| compound | symmetry | system | method | remark | electron affinity [eV] |
|---|---|---|---|---|---|
| AlH3 | Pnnm | (010) surface, 7.3 Å film | DFT-PBE | doubtful: the cells may differ in a second way, such as a distortion that only some of them made, so their differences needn't come from the stated change | 4.38 |